DFT results

* HfSSe (P21/m), sheet, 3 layers: PBE+rVV10L E_vac − E_CBM 5.1 eV
* 3R-MoSSe (R3m), sheet, 3 layers: HSE06@PBE theoretical direct gap Eg,dir 1.200 eV
* monoclinic Te2GeO6 (P2_1/c, no. 14): PBEsol a 5.243 angstrom, b-axis lattice constant 6.858 angstrom, c 8.914 angstrom, density 5.324 g/cm^3, nearest-neighbor distance averaged over all atoms 1.897 angstrom, lattice parameter β (conventional cell) 124.4 deg
* anatase-type ZrO2 (I41/amd), (110) surface, 5.6 Å film: MACE-MPA-0 (machine-learned potential) surface energy σ 1.2 J/m^2 [observed: ZrO2 (amorphous): mean surface energy = 0.7 J/m² (surface enthalpy, derived from experimental data)]
* TaNbN2 (Imm2), (100) surface, 8.7 Å film: LDA theoretical band gap 0.0 eV
* AlB2-type YB2 (P6/mmm, no. 191), (11-20) surface plane, 9.8 Å thin film: PET-MAD-S 1.6 (machine-learned potential) surface energy σ 2.2 J/m^2
* rhombohedral MnBi2Te4 (R-3m, no. 166), Cu_Mn, sublattice concentration 1/4: PBE+D3(BJ) (remark: doubtful) substitution energy 0.7 eV
* hexagonal NbC (P6_3/mmc, no. 194), (10-10) surface plane, 10.8 Å thin film: MACE-MPA-0 (machine-learned potential) surface energy σ 2.3 J/m^2 [observed: NbC (Fm-3m): mean surface energy = 2.35 J/m²]
* orthorhombic CoPd2Ni (Pmm2, no. 25), (110) surface plane, 6.4 Å thin film: WC work function Φ 5.0 eV
* trigonal CoNiAsI (P3m1, no. 156), free-standing 2D crystal, 1 ML: rev-vdW-DF2 nearest-neighbor distance averaged over all atoms 2.334 angstrom, thickness t measured between outermost atomic centres 3.501 angstrom, a 3.744 angstrom
* beta-Co, (111) surface plane, 8.0 Å thin film: PBEsol surface energy σ 2.4 J/m^2 [observed: Co (Fm-3m): mean surface energy = 1.95 J/m² (solid at melting point)]
* rhombohedral NaLuS2 (R-3m, no. 166): PBEsol theoretical widest gap in the density of states around EF 2.081 eV, theoretical E_LUMO − E_HOMO 2.081 eV
* cubic SrH2 (Fm-3m, no. 225), (111) surface plane, 16.9 Å thin film: r²SCAN+D4 (remark: doubtful: it includes the strain energy of another functional's geometry) surface energy σ 0.4 J/m^2
* LiCaAlF6 (P312), (11-20) surface, 7.5 Å film: PBEsol E_vac − E_CBM 2.2 eV
* NbSi2, thin (0001)-oriented layer, thickness ≈ 13 Å, Ta substituted for the outermost Nb: SCAN work function Φ 4.3 eV
* tetragonal NbV5Sn2 (P-4m2, no. 115): PBE (remark: doubtful) mean density of states in a window of roughly ±0.4 eV centred on EF 1.174 states/eV per atom
* NiO (R-3m), Cu substituting for Ni, 1 in 14: PBEsol a 2.924 angstrom, c 7.108 angstrom, mean dopant–neighbour distance over the 6 closest atoms 2.123 angstrom, volumetric strain based on volume per atom 0.303 %
* Ga2PSb, thin (11-20)-oriented layer, ~8 Å thick ({110} of the parent cubic lattice), outermost Sb replaced by As: LDA E_vac − E_CBM 4.3 eV
* rock-salt CaSe (Fm-3m), (001) surface, 5.9 Å film: PBE+D3 ionization potential (IP) 5.0 eV
* Sc2CuAl (Fm-3m): LDA volume 17 Å^3/atom
* monoclinic HfTiO4 (P2_1/m, no. 11): PBEsol shortest nearest-neighbor distance 1.786 angstrom
* α-cristobalite SiO2 (P41212), (001) surface, 5.3 Å film: LDA ionization potential (IP) 8.3 eV [observed: SiO2 (amorphous): ionisation energy = 9.4 eV]
* orthorhombic TiNiSi2 (Pmn2_1, no. 31), (100) surface plane, 5.7 Å thin film: PBE surface energy σ 1.4 J/m^2
* cubic BaTaO3 (Pm-3m, no. 221), Lu_Ba, sublattice concentration 1/8: PBE (remark: doubtful) mean density of states in a window of roughly ±0.4 eV centred on EF 0.287 states/eV per atom